Calculated properties

Task: estimate the MACE-MPA-0 (machine-learned potential) result for ScMnCo (Amm2).
Answer: lowest zone-centre optic mode frequency (negative when imaginary) 87.90 1/cm

Task: estimate the rev-vdW-DF2 result for rhombohedral MgZnO₂ (R3̄m) (-2.4% strain along [11̄00], no Poisson relaxation).
Answer: E(ε) − E(0) 5.453 meV per atom and uniaxial normal stress (compression negative) -7.516 GPa

Q: What does MACE-MPA-0 (machine-learned potential) give for YSc3AlInN6 (Pmm2) (+0.8% uniaxial strain along [100])?
A: The E(ε) − E(0) is 0.796 meV per atom and the uniaxial normal stress (compression negative) is 2.683 GPa.

Task: estimate the GGA-PBEsol result for orthorhombic HfZr₂GeO₈ (Amm2) (P = 3 GPa).
Answer: volume 10.7 Å3/atom

Q: What does GGA-PBEsol give for TiIrSi2 (P21/m) (+2% biaxial strain in the (001) plane)?
A: The density of states within about 0.2 eV of the Fermi energy is 0.521 states/eV per atom, the E(ε) − E(0) is 8.693 meV per atom and the mean in-plane stress (negative in compression) is 5.145 GPa.

Task: estimate the GGA-PBEsol result for monoclinic CdAl₂Se₂Te₂ (C2) (biaxially strained by +3% in the (001) plane).
Answer: orientationally averaged effective hole mass (harmonic average) 0.320 mₑ, E(ε) − E(0) 10.49 meV per atom and mean in-plane stress (negative in compression) 1.949 GPa

Q: What does PET-OMat-S (machine-learned potential) give for hexagonal Ta₂WCN₂ (P6̄m2)?
A: The stiffness matrix element C44 is 167.5 GPa, the Hill-averaged Poisson ratio is 0.258, the aggregate compressional wave velocity V_P is 6.305 km/s, the shear sound speed (polycrystalline) is 3.602 km/s and the Θ_D (elastic) is 537.0 K.

Q: What does GGA-PBEsol give for hexagonal MnSe (P6₃/mmc)?
A: The largest atomic spin magnetic moment is 3.847 μB.